{"formula": "Tc3Nb2Ta", "sg": "No. 123", "xc": "r²SCAN", "real part of the relative permittivity at 633 nm": 8.9, "Im(ε) at 633 nm": 55}
{"formula": "Zn4YSr", "sg": "No. 191", "xc": "r²SCAN", "real part of the relative permittivity at 633 nm": -4.3, "Im(ε) at 633 nm": 13}
{"formula": "TiNb3Mo4", "sg": "Pmmm", "xc": "r²SCAN", "real part of the relative permittivity at 633 nm": -3.5, "Im(ε) at 633 nm": 20}
{"formula": "ordered SrZn2Sn1.5Ge0.5", "sg": "No. 115", "xc": "r²SCAN", "real part of the relative permittivity at 633 nm": 12, "Im(ε) at 633 nm": 24}